Crystal & Space group & Theory & DMFT magnetic-ion character of the band-edge states (lesser of the two edge values, 0 if there is no gap or a broad band defines it) [%] \\
\hline
orthorhombic NiTi2O5 & Cmcm & PBEsol+DMFT at 600 K & 0.00 \\